{"compound": "amorphous Al70Mg24Y6 oxide", "method": "r2SCAN+rVV10", "remark": "a learned potential made the glass", "harmonic heat capacity (100 K) [J/(g K)]": 0.231, "harmonic heat capacity (150 K) [J/(g K)]": 0.403, "harmonic heat capacity (200 K) [J/(g K)]": 0.551, "harmonic heat capacity (250 K) [J/(g K)]": 0.670, "harmonic heat capacity (300 K) [J/(g K)]": 0.763, "harmonic heat capacity (400 K) [J/(g K)]": 0.889}
{"compound": "amorphous boron-nitrogen-hydrogen (38 at.% B, 38 at.% N and 24 at.% H, mass density 3.210 g cm⁻³)", "method": "r2SCAN+rVV10", "remark": "a learned potential made the glass; the glass is under strong stress", "harmonic heat capacity (100 K) [J/(g K)]": 0.0691, "harmonic heat capacity (150 K) [J/(g K)]": 0.197, "harmonic heat capacity (200 K) [J/(g K)]": 0.366, "harmonic heat capacity (250 K) [J/(g K)]": 0.555, "harmonic heat capacity (300 K) [J/(g K)]": 0.747, "harmonic heat capacity (400 K) [J/(g K)]": 1.10}
{"compound": "amorphous Hf₀.₁Te₀.₉O₂", "method": "r2SCAN+rVV10", "remark": "a learned potential made the glass", "harmonic heat capacity (500 K) [J/(g K)]": 0.410, "harmonic heat capacity (600 K) [J/(g K)]": 0.422}
{"compound": "Co₀.₆₉Nb₀.₁₇Si₀.₁₄ glass", "method": "r2SCAN", "remark": "a learned potential made the glass", "harmonic heat capacity (500 K) [J/(g K)]": 0.399, "harmonic heat capacity (600 K) [J/(g K)]": 0.403}
{"compound": "amorphous Zn₀.₆₇In₀.₂Ga₀.₁₃Ox", "method": "r2SCAN+rVV10", "remark": "a learned potential made the glass", "harmonic heat capacity (500 K) [J/(g K)]": 0.522, "harmonic heat capacity (600 K) [J/(g K)]": 0.536}
{"compound": "amorphous In47Zn30Zr23 oxide", "method": "r2SCAN+rVV10", "remark": "a learned potential made the glass", "harmonic heat capacity (500 K) [J/(g K)]": 0.475, "harmonic heat capacity (600 K) [J/(g K)]": 0.488}
{"compound": "amorphous B37N31C27H5 at 2.925 g/cm³", "method": "r2SCAN+rVV10", "remark": "a learned potential made the glass; the glass is under strong stress", "harmonic heat capacity (100 K) [J/(g K)]": 0.0960, "harmonic heat capacity (150 K) [J/(g K)]": 0.243, "harmonic heat capacity (200 K) [J/(g K)]": 0.424, "harmonic heat capacity (250 K) [J/(g K)]": 0.612, "harmonic heat capacity (300 K) [J/(g K)]": 0.794, "harmonic heat capacity (400 K) [J/(g K)]": 1.11}
{"compound": "amorphous Si60La26Al14 oxide", "method": "r2SCAN+rVV10", "remark": "a learned potential made the glass", "harmonic heat capacity (500 K) [J/(g K)]": 0.673, "harmonic heat capacity (600 K) [J/(g K)]": 0.710}
{"compound": "Mo₀.₅₉Ta₀.₄₁ glass", "method": "r2SCAN", "remark": "a learned potential made the glass", "harmonic heat capacity (100 K) [J/(g K)]": 0.131, "harmonic heat capacity (150 K) [J/(g K)]": 0.159, "harmonic heat capacity (200 K) [J/(g K)]": 0.172, "harmonic heat capacity (250 K) [J/(g K)]": 0.178, "harmonic heat capacity (300 K) [J/(g K)]": 0.182, "harmonic heat capacity (400 K) [J/(g K)]": 0.186}
{"compound": "amorphous Si₀.₀₅Te₀.₃₂Se₀.₆₃", "method": "r2SCAN+rVV10", "remark": "a learned potential made the glass", "harmonic heat capacity (500 K) [J/(g K)]": 0.266, "harmonic heat capacity (600 K) [J/(g K)]": 0.268}
{"compound": "amorphous Al₀.₅₄Hf₀.₄₁Ta₀.₀₅O₁.₇₅", "method": "r2SCAN+rVV10", "remark": "a learned potential made the glass", "harmonic heat capacity (100 K) [J/(g K)]": 0.138, "harmonic heat capacity (150 K) [J/(g K)]": 0.219, "harmonic heat capacity (200 K) [J/(g K)]": 0.288, "harmonic heat capacity (250 K) [J/(g K)]": 0.343, "harmonic heat capacity (300 K) [J/(g K)]": 0.385, "harmonic heat capacity (400 K) [J/(g K)]": 0.441}
{"compound": "amorphous indium gallium oxide (Ga/(In+Ga) = 0.2)", "method": "r2SCAN+rVV10", "remark": "a learned potential made the glass", "harmonic heat capacity (100 K) [J/(g K)]": 0.171, "harmonic heat capacity (150 K) [J/(g K)]": 0.247, "harmonic heat capacity (200 K) [J/(g K)]": 0.305, "harmonic heat capacity (250 K) [J/(g K)]": 0.348, "harmonic heat capacity (300 K) [J/(g K)]": 0.378, "harmonic heat capacity (400 K) [J/(g K)]": 0.416}
{"compound": "amorphous Si₀.₅₆Ca₀.₃₂Y₀.₁₂O₁.₆₂", "method": "r2SCAN+rVV10", "remark": "a learned potential made the glass", "harmonic heat capacity (500 K) [J/(g K)]": 0.837, "harmonic heat capacity (600 K) [J/(g K)]": 0.880}
{"compound": "amorphous Y₂O₃–Al₂O₃–SiO₂ (24 mol% Y₂O₃, 21 mol% Al₂O₃, 55 mol% SiO₂)", "method": "r2SCAN+rVV10", "remark": "a learned potential made the glass", "harmonic heat capacity (500 K) [J/(g K)]": 0.746, "harmonic heat capacity (600 K) [J/(g K)]": 0.784}
{"compound": "amorphous Ge30Sb18Te52", "method": "r2SCAN+rVV10", "remark": "a learned potential made the glass", "harmonic heat capacity (500 K) [J/(g K)]": 0.224, "harmonic heat capacity (600 K) [J/(g K)]": 0.225}
{"compound": "amorphous boron-carbon-hydrogen (48 at.% B, 37 at.% C and 15 at.% H, mass density 2.484 g cm⁻³)", "method": "r2SCAN+rVV10", "remark": "a learned potential made the glass; the glass is under strong stress", "harmonic heat capacity (500 K) [J/(g K)]": 1.62, "harmonic heat capacity (600 K) [J/(g K)]": 1.81}